First-principles data

compound; symmetry; system; experiment; method; result
A15 Ti3Ir; -; -; -; DFT (PBEsol); electronic DOS in a window of about ±0.2 eV centered on the Fermi energy 1.348 states/eV per atom
NbMo2Se2Te4; P3m1; -4.5% biaxial strain in the (0001) plane, other dimensions held; -; hybrid DFT (HSE06); electronic DOS in a window of about ±0.2 eV centered on the Fermi energy 0.345 states/eV per atom
VRh2Ga; Fm-3m; -; -; rSCAN; "electronic DOS in a window of about ±0.2 eV centered on the Fermi energy 1.029 states/eV per atom; mean magnitude of the group velocity on the Fermi surface 1.879 10⁵ m/s; spin polarization P close to the Fermi level 85.21 %; max. atomic spin moment m_s 1.551 Bohr magnetons"
tin germanide SnGe; P-3m1; at 2 GPa; -; WC; "electronic DOS in a window of about ±0.2 eV centered on the Fermi energy 0.238 states/eV per atom; mean magnitude of the group velocity on the Fermi surface 4.759 10⁵ m/s"
V-Nb-Mo compound VNb2Mo5; I4/mmm; -; -; DFT (r2SCAN); electronic DOS in a window of about ±0.2 eV centered on the Fermi energy 0.500 states/eV per atom
sodium hafnium arsenide Na2HfAs2; P-3m1; -; -; PBEsol+SOC; electronic DOS in a window of about ±0.2 eV centered on the Fermi energy 0.126 states/eV per atom
Zr-Ir-Co compound Zr2IrCo3; R-3m; -; -; PBEsol+SOC; electronic DOS in a window of about ±0.2 eV centered on the Fermi energy 1.192 states/eV per atom
Nb-V-Mo compound NbV2Mo; F-43m; -; -; rSCAN; "electronic DOS in a window of about ±0.2 eV centered on the Fermi energy 1.332 states/eV per atom; mean magnitude of the group velocity on the Fermi surface 4.256 10⁵ m/s"
Hf-Au-Li compound HfAuLi2; F-43m; on the lattice of HfAuZn2; -; DFT-LDA; "electronic DOS in a window of about ±0.2 eV centered on the Fermi energy 1.151 states/eV per atom; mean magnitude of the group velocity on the Fermi surface 1.504 10⁵ m/s"
Lu2Mg; P63/mmc; on the lattice of Lu2In; -; r2SCAN+SOC; electronic DOS in a window of about ±0.2 eV centered on the Fermi energy 1.054 states/eV per atom
NbO; Pm-3m; -; -; DFT (PBEsol); electronic DOS in a window of about ±0.2 eV centered on the Fermi energy 0.373 states/eV per atom
NbCrN; P4/nmm; -; -; DFT (r2SCAN); electronic DOS in a window of about ±0.2 eV centered on the Fermi energy 0.362 states/eV per atom
NiRh2Zn3; P4/mmm; -; -; WC; electronic DOS in a window of about ±0.2 eV centered on the Fermi energy 0.498 states/eV per atom
Ti-V compound Ti2V3; Fmmm; -; -; DFT-LDA; electronic DOS in a window of about ±0.2 eV centered on the Fermi energy 1.721 states/eV per atom
lanthanum nickel phosphide La2NiP2; I4/mmm; +3% biaxial strain in the (100) plane, other dimensions held; -; DFT (r2SCAN); "electronic DOS in a window of about ±0.2 eV centered on the Fermi energy 0.266 states/eV per atom; energy difference ΔE with respect to the unstrained lattice 19.70 meV atom⁻¹; average in-plane stress (σ_xx + σ_yy)/2 (tensile > 0) 4.018 GPa"
hexagonal HfB2; -; +1.5% uniaxial strain along [11-20]; -; hybrid DFT (HSE06); "electronic DOS in a window of about ±0.2 eV centered on the Fermi energy 0.089 states/eV per atom; energy difference ΔE with respect to the unstrained lattice 4.044 meV atom⁻¹; uniaxial stress (+ tensile, − compressive) 8.783 GPa"
Nb-Pd compound Nb2Pd; Fmmm; +1% biaxial strain in the (100) plane, other dimensions held; -; rev-vdW-DF2; "electronic DOS in a window of about ±0.2 eV centered on the Fermi energy 0.739 states/eV per atom; mean magnitude of the group velocity on the Fermi surface 4.968 10⁵ m/s; energy difference ΔE with respect to the unstrained lattice 4.370 meV atom⁻¹; average in-plane stress (σ_xx + σ_yy)/2 (tensile > 0) 3.900 GPa"
L12 MnPt3; Pm-3m; +0.8% biaxial strain in the (110) plane; unstrained MnPt3 (Cu3Au type, Pm-3m): ordered moment 3.6 μB (for Mn, 77 K, neutron diffraction and magnetization); PBEsol+SOC; "electronic DOS in a window of about ±0.2 eV centered on the Fermi energy 0.865 states/eV per atom; max. atomic spin moment m_s 3.716 Bohr magnetons; maximum absolute local orbital moment 0.017 Bohr magnetons"
BaPdAs; P-6m2; -; -; hybrid DFT (HSE06); "electronic DOS in a window of about ±0.2 eV centered on the Fermi energy 0.358 states/eV per atom; mean magnitude of the group velocity on the Fermi surface 7.125 10⁵ m/s"
titanium tungsten carbide TiW2C2; Immm; -; -; DFT (r2SCAN); "electronic DOS in a window of about ±0.2 eV centered on the Fermi energy 0.400 states/eV per atom; orientationally averaged unscreened plasma frequency 4.812 eV; ρ × λ (directional average) 11.56 10⁻¹⁶ Ω m²"
Pd2HfGe2; I4/mmm; -; -; DFT (PBEsol); electronic DOS in a window of about ±0.2 eV centered on the Fermi energy 0.519 states/eV per atom
Cu2Al3; P-3m1; -; -; hybrid DFT (HSE06); electronic DOS in a window of about ±0.2 eV centered on the Fermi energy 0.193 states/eV per atom
tungsten titanium silicide WTiSi; Pmmn; on the lattice of WMoSi; -; DFT (r2SCAN); "electronic DOS in a window of about ±0.2 eV centered on the Fermi energy 0.509 states/eV per atom; orientationally averaged unscreened plasma frequency 3.165 eV; ρ × λ (directional average) 18.56 10⁻¹⁶ Ω m²"
scandium sulfide Sc3S2; R-3m; +2.4% uniaxial strain along [0001], other dimensions held; -; DFT-LDA; "electronic DOS in a window of about ±0.2 eV centered on the Fermi energy 0.974 states/eV per atom; energy difference ΔE with respect to the unstrained lattice 4.938 meV atom⁻¹; uniaxial stress (+ tensile, − compressive) 3.752 GPa"